First-principles data

When Bi3Ni3O11 (Pn-3) is calculated with DFT-r2SCAN, the atomic volume is 10.7 Å³/atom.